Computed values

Ag2GaBTe2Se2 [C2] | vdW-DF3-opt2 (remark: doubtful: it includes the strain energy of another functional's geometry) | energy of mixing from Ag2GaBSe4 and Ag2GaBTe4 in the I-4 structure: 10.84 meV/atom